Computed values

## low-density amorphous structure of InGaZnO<sub>4</sub> at 5.24 grams per cubic centimetre, O atom (bonded to 1 In and 2 Ga; to 2 In and 2 Ga without the defect; 2.70 Å from the defect) at interstitial H (charge -1; as H on metal; nearest metals In at 1.9 Å, In at 2.1 Å, Ga at 3.1 Å, Ga at 3.1 Å and Zn at 3.4 Å)
HSE06 on r2SCAN geometries results
remark: such values missed their lab check; a learned potential made the glass; usually not the lowest form at this charge; the sign means little, as η is near 1
¹⁷O quadrupole coupling constant (C_Q): 3.94 MHz